{"formula": "OH-terminated amorphous SiO2 (4.1 OH nm⁻²)", "case": "band of the symmetric C-H stretch of CH3 bonded to Si (3 modes per cell) at the reacting site after the step O-H* + SiMe3Cl → O-SiMe3* + HCl, 1.5 nm² cell", "xc": "DFT (PBEsol)", "remark": "one small patch, and a learned potential made the glass; the product may have lower forms", "average interatomic distance in the bonds that stretch [Å]": 1.104}
{"formula": "AlN(10-10), with one NH2 on each top Al and one H on each top N", "case": "band of the Al-N stretch of NH bonded to Al and Hf (mixed with the Hf-N stretch of NH bonded to Al and Hf; wag of NH2 bonded to Al and Hf; one mode per cell) at the reacting site after the step N-H* + HfCl4 → N-HfCl3* + HCl, 0.9 nm² cell", "xc": "DFT (PBEsol)", "remark": "the product may have lower forms", "average interatomic distance in the bonds that stretch [Å]": 1.842}
{"formula": "H/Si(001)-(2×1) (fully covered apart from the reacting sites)", "case": "band of the antisymmetric Si-H stretch of SiH3 bonded to Ge (2 modes per cell) at the reacting site after the step SiH3CH3(g) → SiH3* + CH3* (at neighbouring atoms of two dimers in one row (bare Ge and bare Ge)), 2.4 nm² cell", "xc": "rev-vdW-DF2", "remark": "the product may have lower forms", "average interatomic distance in the bonds that stretch [Å]": 1.496}
{"formula": "(0001)-oriented β-Si3N4 with 6.0 NH2 and 6.0 NH surface species per nm²", "case": "band of the N-H stretch of weakly hydrogen-bonded NH bonded to two Si (2 modes per cell) at the reacting site before the step N-H* + MoF6 → N-MoF5* + HF, 1.5 nm² cell", "xc": "DFT (PBEsol)", "average interatomic distance in the bonds that stretch [Å]": 1.040}